First-principles data

1. TMS-silylated amorphous SiO2 with 2.1 O-SiMe3 and 2.1 OH per nm², C atom (in C7H6O; bonded to H and 2 C; one of 5 alike) of reacted benzaldehyde (turned into C8H9O (with CH3 from the slab, on Si)), 0.69 nm⁻² coverage: HSE06 ΔSCF on r2SCAN+rVV10 geometries (remark: its lab check passed, but had no case like this; one small patch, and a learned potential made the glass; the surface is metastable, as it has a lower form; other products may be lower) C 1s BE (vs. E_vac of the adsorbate-free surface, one-point calibration to experiment) 289.30 eV
2. hydroxylated monoclinic HfO2(-111), with 2.3 terminal OH and 2.3 bridging OH per nm², C atom (in C6H17HfN3; bonded to 3 H and N; one of 5 alike) of the adsorbed product of the step O-Hf(NMe2)3* + O → O-Hf(NMe2)2(NMeCH2)* + OH (earlier: Hf(NMe2)4 binds at O-H and loses NMe2 as HNMe2), coverage 0.76 per nm²: r2SCAN ΔSCF on r2SCAN+rVV10 geometries (remark: its lab check passed, but had no case like this; the product may have lower forms) C 1s BE (vs. E_vac of the adsorbate-free surface, one-point calibration to experiment) 290.66 eV